Calculated properties

Cr6GaPb in #200
functional: PET-OMat-S (machine-learned potential)
remark: without LO-TO splitting
top zone-centre optical mode: 282 cm^-1